Computed values

When a Cl atom (bonded to Al and 2 Ru of the surface; one of 2 alike) of reacted SnCl4 (split into Cl2Sn (on Ru) and 2 × Cl (on Al and Ru)) on pristine RuAl (110) facet (adsorption density 1.00 nm⁻²) is calculated with RPBE ΔSCF on r²SCAN+rVV10 geometries (remark: its lab check passed, but had no case like this; other products may be lower), the binding energy of the Cl 2p3/2 photoemission line (zero at the Fermi level, calibrated using one measured line) is 198.90 eV.
We ran HSE06 ΔSCF on r²SCAN geometries on an O atom (neighbours Ga at 1.83 Å (which has 4 O), Zn at 1.94 Å (4 O), In at 2.10 Å (5 O); 3.05 Å from the defect) at an O vacancy (charge +2; the missing O was bonded to 1 In, 2 Ga and 1 Zn; nearest metals Ga at 2.1 Å, Ga at 2.2 Å, In at 2.7 Å, Ga at 3.0 Å and Zn at 3.1 Å) in non-crystalline In–Ga–Zn oxide with [In]:[Ga]:[Zn] = 2:1:1 (remark: not checked against measurements; a learned potential made the glass; includes a lasting rearrangement of the glass; without the cell's charged background, about 0.2 eV higher per unit of positive charge) and found that its XPS chemical shift ΔEb of the O 1s level relative to its mean in the defect-free film is 0.34 eV.
When an Al atom (bonded to 5 O at 1.79 to 1.98 Å; 0.8 Å into the amorphous Al2O3 from the interface) in a stack of amorphous Al2O3 on amorphous In3GaZn2O8 is calculated with HSE06 ΔSCF (remark: atoms' shifts narrowly missed their lab check; one small model of the interface; the frozen core made Al's shifts 12% off in test molecules), the Al 2p BE shift (reference: mean peak position inside the amorphous Al2O3 film) is 0.30 eV.
When an isolated pair of neutral Al and Cs atoms (lowest electronic state found, spin-unrestricted) is calculated with scalar-relativistic Hartree-Fock (remark: unlike r2SCAN's), the net number of unpaired spins at a separation of 0.45 Å is 4.
When the reaction Co(CH3CH(CH2)NC(CH3)NCH(CH3)CH3)* → Co* + CH3CH(CH2)NC(CH3)NCH(CH3)CH3* on Co/Si-terminated CoSi(100) is calculated with rev-vdW-DF2 (remark: this method puts whole depositions too far uphill), the reaction energy E_rxn, non-interacting separate adsorbates is 0.37 eV.
We ran HSE06 on r²SCAN+rVV10 geometries on Mg-Si co-doped h-BN-like AlN (8.33% Mg, 8.33% Si of cation sites), constrained to be planar (fully relaxed, single Al40Mg4Si4N48 SQS) (remark: not checked against measurements) and found that its VBM position with the wurtzite VBM as zero, anion-aligned is 0.79 eV and its shift of the conduction band minimum from its wurtzite-phase value, referenced to the anions is 0.29 eV.
When polar orthorhombic (Pca21) ZrO2 with Te on 6.25% of the cation sites (stress-free, single Zr30Te2O64 special quasirandom structure, collective polarization reversal through the Pbcm intermediate with oxygen crossing the cation planes) is calculated with DFT (r2SCAN) (remark: not checked against measurements), the polarization reversal barrier is 155.1 meV per formula unit, the energy of the switched state relative to the initial state, with the dopant sites unchanged is 0.1 meV per formula unit and the spontaneous polarization Ps (half the switched charge along c) is 70.9 μC/cm².
We ran DFT (r2SCAN) on Ti_Si at the (112)[1-10] symmetric tilt grain boundary in C11b MoSi2 (one solute per 0.82 nm² of GB, occupying the Si site that is most compressed) (remark: not checked against measurements) and found that its impurity segregation energy with respect to a substitutional lattice site in bulk MoSi2 (negative if bound) is -0.16 eV.
We ran ωB97X-D3(BJ) on gaseous SiHClI (name: chloroiodosilyl radical) and found that its net atomic charge of silicon in the Hirshfeld scheme is 0.22 e, its net atomic charge of hydrogen in the Hirshfeld scheme is -0.05 e, its net atomic charge of chlorine in the Hirshfeld scheme is -0.11 e, its net atomic charge of iodine in the Hirshfeld scheme is -0.05 e, its Hirshfeld spin population on the Si atom is 0.68 and its Hirshfeld spin population on the H atom is 0.07.
We ran HSE06-D3(BJ)//r²SCAN+rVV10 on the reaction O-In(acac)2* + H2O → O-In(OH)(acac)* + Hacac (co-reactant's ligand exchange; following O-H* + In(acac)3 → O-In(acac)2* + Hacac; the grafted In is bonded to two O of the surface) on non-crystalline InGaZnO4 with 6.9 surface OH per nm² (in-plane supercell area 1.16 nm²) (remark: not checked against measurements; one patch of a glass that a learned potential made) and found that its reactant adsorption energy (negative if bound) is -0.94 eV, its net reaction energy including product desorption, from separated reactants to separated products is 1.25 eV, its best-site reaction energy including product desorption, from separated reactants to separated products (best of the sites found) is 0.92 eV, its ΔE_rxn from the separated reactants to the adsorbed products, prior to desorption is 0.06 eV and its energy needed to release the adsorbed product into the gas phase is 1.19 eV.
We ran B2GP-PLYP-D3(BJ)//ωB97X-D3(BJ) on dissociative electron attachment to gas-phase BHCl yielding H⁻ and BCl (remark: not checked against measurements) and found that its thermochemical threshold Eth(0 K) is 2.26 eV.
We ran ωB97M-V//ωB97X-D3(BJ) on loss of neutral Al(O2CH)2 on electron ionization of gaseous Al(O2CH)3 to leave a rearranged O2CH⁺ cation and 2 free electrons (remark: not checked against measurements) and found that its thermochemical threshold Eth(0 K) is 13.62 eV.
When the gas-phase dissociative ionization e⁻ + SnMeF3 → SnF3⁺ + CH3 + 2 e⁻ is calculated with PBE0-D3(BJ)//ωB97X-D3(BJ) (remark: not checked against measurements), the thermochemical threshold Eth(0 K) is 13.12 eV.
When a nitrogen dopant on an oxygen site in tetragonal HfSiO4 (hafnium orthosilicate) (No. 141) (charge +2, spin 1/2, about C1 symmetry, nucleus: Si with 3 O at 1.59 to 1.60 Å and 1 N at 1.84 Å, 1.84 Å from the atom with the most spin) is calculated with hybrid DFT (HSE06) (remark: a lower, rearranged state exists; the isotropic part lacks core polarization), the smallest-magnitude principal value of the ²⁹Si hyperfine tensor is 22.1 MHz, the ²⁹Si A-tensor principal component of second-largest magnitude is 22.3 MHz and the ²⁹Si principal hyperfine coupling constant of largest magnitude is 22.6 MHz.
When Hf2Al3 (Fdd2) is calculated with RPBE//rev-vdW-DF2 (remark: not checked against measurements), the Gibbs free energy of formation at 200 °C (harmonic approximation) is -0.394 eV atom⁻¹, the Gibbs free energy of formation at 300 °C (harmonic approximation) is -0.389 eV atom⁻¹ and the Gibbs free energy of formation at 400 °C (harmonic approximation) is -0.384 eV atom⁻¹.
When the reaction MoOCl4(g) + 2 CH3CH2OH(g) → Mo(s) + 2 CH3CHO(g) + 1/2 O2(g) + 4 HCl(g) is calculated with ωB97M(2) with measured sublimation enthalpies (remark: the same calculation in ωB97M-V missed its lab check), the reaction enthalpy ΔH at T = 298 K is 3.54 eV.